orthorhombic FeCrH [Pmma]
functional: rVV10
DOS within ~0.2 eV of E_F: 0.831 states/eV per atom